Computed values

crystal  space group  system  method  remark  result  measured
scandium aluminum oxide Sc3AlO6  Cm, #8  -  PBE  -  hole mass (harmonic mean over directions) 2.362 m_e  -
Sn2SSe  Pmn21  -0.5% uniaxial strain along [001]  vdW-DF-C09  -  hole mass (harmonic mean over directions) 0.244 m_e  -
Br2FNaSn  P4/mmm, #123  -  PBEsol  doubtful: the gap is so narrow that the bands may be inverted  hole mass (harmonic mean over directions) 0.041 m_e  -
aluminum antimonide AlSb  -  under biaxial strain of -4.5% in the (001) plane, other dimensions fixed  PBE  -  hole mass (harmonic mean over directions) 0.197 m_e; energy relative to the unstrained cell 48.45 meV/atom; mean in-plane stress, positive in tension -6.254 GPa  unstrained AlSb (zincblende, F-43m): hole mass = 0.4 m_e (300 K)
lead calcium titanium oxide PbCaTi2O6  I-42m, #121  keeping the PbCaHf2O6 lattice  PBE  doubtful  hole mass (harmonic mean over directions) 1.838 m_e  -
GeSi2  C2/m, #12  +3% [100] uniaxial strain  PBE  doubtful: the gap is so narrow that the bands may be inverted  hole mass (harmonic mean over directions) 0.166 m_e  -
ScGe2SbTe5  P3m1  -  rev-vdW-DF2  -  hole mass (harmonic mean over directions) 0.111 m_e  -
lead zirconium titanium oxide Pb2ZrTiO6  I4mm, #107  -  PBEsol  -  hole mass (harmonic mean over directions) 0.500 m_e  -
barium zirconium tin oxide Ba2ZrSnO6  P4/mmm, #123  keeping the Pb2ZrSnO6 lattice  mBJ  -  hole mass (harmonic mean over directions) 1.775 m_e  -
ideal β-cristobalite O2Si  -  -  PBE+D3(BJ)  doubtful  hole mass (harmonic mean over directions) 1.580 m_e  -
Ba2ZrTiO6  P4/mmm  -  PBEsol  doubtful  hole mass (harmonic mean over directions) 1.181 m_e  -
GeN8Si5  I-4, #82  ε = +1.5% along [110], all other strain components zero  GFN1-xTB (tight binding)  doubtful  hole mass (harmonic mean over directions) 2.360 m_e  -
O6Si2Ti  C2, #5  under biaxial strain of -1% in the (001) plane  GLLB-SC  -  hole mass (harmonic mean over directions) 3.420 m_e  -
GeO8Si2Sn  Pm, #6  -  r2SCAN  -  hole mass (harmonic mean over directions) 1.388 m_e  -
lead bismuth titanium oxide PbBi2TiO6  R3, #146  under biaxial strain of +2% in the (0001) plane, other dimensions fixed  r2SCAN  -  hole mass (harmonic mean over directions) 0.892 m_e; energy relative to the unstrained cell 9.775 meV/atom; mean in-plane stress, positive in tension 5.190 GPa  -
magnesium zinc oxide Mg2Zn3O5  R3m, #160  -3% [0001] uniaxial strain  PBE  -  hole mass (harmonic mean over directions) 0.818 m_e; energy relative to the unstrained cell 6.379 meV/atom; uniaxial stress, positive in tension -5.056 GPa  -